DFT results

- ZnSc2GeO6 [P-1, triclinic]: r2SCAN+U net magnetization 0.00 μ_B/atom